Calculated properties

HSE06-D3//r²SCAN+rVV10 run on phenol adsorbed on hydroxylated monoclinic ZrO2(-111), with 4.5 bridging OH per nm², coverage 0.75 per nm², reacted: split into C6H5O (on Zr) and H (on O), 1 O-H bond opened (remark: not checked against measurements; other products may be lower) finished: reactive adsorption energy from the gas (negative if exothermic) = -2.03 eV
RPBE-D3//r²SCAN+rVV10 run on H2O adsorbed on bare monoclinic HfO2(001), coverage 0.95 per nm², reacted: split into OH (on Hf) and H (on O), 1 O-H bond opened (remark: the surface is metastable, as it has a lower form; other products may be lower) finished: reactive adsorption energy from the gas (negative if exothermic) = -1.80 eV
ωB97M-V//r²SCAN+rVV10 run on XeF₂ on β-Si₃N₄(0001) with 6.0 F and 6.0 NH per nm², coverage 0.67 per nm², reacted: split into Xe (unbound) and 2 × F (on Si), 2 Xe-F bonds opened (remark: not checked against measurements; other products may be lower) finished: reactive adsorption energy from the gas (negative if exothermic) = -0.52 eV
HSE06-D3//r²SCAN+rVV10 run on trifluoroacetylacetone (enol) adsorbed on Si(100)-(2×1), with one OH and one H on each dimer, and every OH on the same side of the row, coverage 0.85 per nm², reacted: 1 of its O on 1 Si, 1 of its C on 1 Si, inserted into a surface bond, and in the surface 1 Si-Si bond opened (remark: not checked against measurements; other products may be lower) finished: reactive adsorption energy from the gas (negative if exothermic) = -1.18 eV
ωB97M-V//r²SCAN+rVV10 run on SiH₂I₂(ads) on dehydrated amorphous SiO₂, 1.4 free OH per 100 Å², strained Si exposed, coverage 0.69 per nm², reacted: split into SiHI2 (on O) and H (on Si), 1 Si-H bond opened (remark: the same calculation in r2SCAN+rVV10 missed its lab check; one small patch, and a learned potential made the glass; the surface is metastable, as it has a lower form; other products may be lower) finished: reactive adsorption energy from the gas (negative if exothermic) = -2.99 eV
HSE06-D3//r²SCAN+rVV10 run on XeF2 adsorbed on bare anatase TiO2(101), coverage 0.86 per nm², reacted: split into Xe (unbound) and 2 × F (on Ti), 2 Xe-F bonds opened (remark: not checked against measurements; other products may be lower) finished: reactive adsorption energy from the gas (negative if exothermic) = -1.84 eV
rev-vdW-DF2 run on W(CO)₆ on Ir(111) precovered with 0.25 ML O in fcc sites, (2×2) cell, coverage 0.98 per nm², reacted: split into WC4O4 (on Ir and O) and 2 × CO (on Ir), 2 W-C bonds opened (remark: not checked against measurements; other products may be lower) finished: reactive adsorption energy from the gas (negative if exothermic) = -3.79 eV
vdW-DF2 run on CF₃ adsorbed on Ru(0001) precovered with 1 ML H in fcc hollows, coverage 0.99 per nm², reacted: CHF3 (with H from the surface, unbound) (remark: not checked against measurements; other products may be lower) finished: reactive adsorption energy from the gas (negative if exothermic) = -2.20 eV
r²SCAN+rVV10 run on SiH₂Cl₂ on β-Ga₂O₃(010) with a fluorinated surface of 2.9 terminal and 8.7 bridging F per nm², coverage 0.73 per nm², reacted: split into SiH2FCl (with F from the surface, unbound) and Cl (on Ga), 1 Si-Cl bond opened (remark: not checked against measurements; the surface is metastable, as it has a lower form; other products may be lower) finished: reactive adsorption energy from the gas (negative if exothermic) = -1.21 eV
r²SCAN+rVV10 run on HfCp2Cl2 adsorbed on bare W(110), coverage 0.88 per nm², reacted: split into HfC10H9Cl (on W), H (on W) and Cl (on W), 1 Hf-Cl and 1 C-H bonds opened (remark: this method missed its lab check; other products may be lower) finished: reactive adsorption energy from the gas (negative if exothermic) = -3.89 eV
vdW-DF2 run on SiH2(NEt2)2 adsorbed on Mo(110), with half a layer of O in threefold hollows (2×1), coverage 0.55 per nm², reacted: split into SiC8H21N2 (on O) and H (on Mo), 1 Si-H bond opened (remark: not checked against measurements; other products may be lower) finished: reactive adsorption energy from the gas (negative if exothermic) = -1.63 eV
RPBE-D3//r²SCAN+rVV10 run on CH₂ adsorbed on the amorphous Al₂O₃ surface carrying 7.2 OH per square nanometre, coverage 0.90 per nm², reacted: CH3 (with H from the surface, on O) (remark: not checked against measurements; one small patch, and a learned potential made the glass; the surface is metastable, as it has a lower form; other products may be lower) finished: reactive adsorption energy from the gas (negative if exothermic) = -3.93 eV
RPBE-D3//r²SCAN+rVV10 run on HCl on AlN(0001) with 75% of top Al sites capped by OH and 25% by H₂O, coverage 1.00 per nm², reacted: split into Cl (unbound) and H (on O), 1 Cl-H bond opened (remark: not checked against measurements; the slab has an unscreened polarization field; the surface is metastable, as it has a lower form; other products may be lower) finished: reactive adsorption energy from the gas (negative if exothermic) = -0.76 eV
vdW-DF2 run on RuO₄/Ta(110), clean surface, coverage 0.81 per nm², reacted: split into RuO (on Ta) and 3 × O (on Ta), 3 Ru-O bonds opened (remark: the same calculation in r2SCAN+rVV10 missed its lab check) finished: reactive adsorption energy from the gas (negative if exothermic) = -14.62 eV
RPBE-D3//r²SCAN+rVV10 run on Si(CH3)3Cl/GaN(101̄0) (clean surface), coverage 1.01 per nm², reacted: split into SiC2H6Cl (on Ga and N) and CH3 (on Ga), 1 Si-C bond opened (remark: not checked against measurements; other products may be lower) finished: reactive adsorption energy from the gas (negative if exothermic) = -2.42 eV
rev-vdW-DF2//r²SCAN+rVV10 run on XeF₂(ads) on Si₀.₅Ge₀.₅(100)-(2×1)-H, with two H per dimer, one on each atom, coverage 0.82 per nm², reacted: split into Xe (unbound), F (on Si) and F (on Ge), 2 Xe-F bonds opened (remark: not checked against measurements; one random arrangement of the alloy; other products may be lower) finished: reactive adsorption energy from the gas (negative if exothermic) = -5.44 eV
r²SCAN+rVV10 run on HCl on an initially clean (110) surface of RuO₂, coverage 0.85 per nm², reacted: split into Cl (on Ru) and H (on O), 1 Cl-H bond opened (remark: this method missed its lab check; the slab's magnetism is unchecked; the slab's magnetism is probably much exaggerated) finished: reactive adsorption energy from the gas (negative if exothermic) = -2.20 eV
rev-vdW-DF2//r²SCAN+rVV10 run on B2H6 adsorbed on bare Ge(100), with buckled dimers (p(2×2)), coverage 0.78 per nm², reacted: 1 of its B on 1 Ge, 1 of its H on 1 Ge, rearranged, and in the adsorbate 1 B-H bond opened (remark: the same calculation in r2SCAN+rVV10 missed its lab check; other products may be lower) finished: reactive adsorption energy from the gas (negative if exothermic) = -0.42 eV
r²SCAN+rVV10 run on SiMe3Cl adsorbed on fluorinated wurtzite ZnO(10-10), with 11.9 F per nm², coverage 0.75 per nm², reacted: split into SiC3H9 (on F) and Cl (on Zn), 1 Si-Cl bond opened (remark: not checked against measurements; the surface is metastable, as it has a lower form; other products may be lower) finished: reactive adsorption energy from the gas (negative if exothermic) = -1.53 eV
r²SCAN+rVV10 run on SnCl₄ adsorbed on the clean NiSi(010) surface, indexed in the Pnma setting with b shortest, coverage 0.89 per nm², reacted: split into SnCl2 (on Ni and Si) and 2 × Cl (on Si), 2 Sn-Cl bonds opened (remark: not checked against measurements; the thin slab distorts; the surface is metastable, as it has a lower form; other products may be lower) finished: reactive adsorption energy from the gas (negative if exothermic) = -4.30 eV
vdW-DF2 run on SF₄ on an initially clean (110) surface of RuAl, coverage 1.00 per nm², reacted: split into SF (on Ru), F (on Al) and 2 × F (on Al and Ru), 3 S-F bonds opened (remark: the same calculation in r2SCAN+rVV10 missed its lab check; other products may be lower) finished: reactive adsorption energy from the gas (negative if exothermic) = -6.76 eV
ωB97M-V//r²SCAN+rVV10 run on HF adsorbed on hydroxylated MgO(111), with 13.1 bridging OH per nm², coverage 1.09 per nm², reacted: split into F (on Mg) and OH2 (with OH from the surface, unbound), 1 F-H bond opened (remark: not checked against measurements; other products may be lower) finished: reactive adsorption energy from the gas (negative if exothermic) = -1.48 eV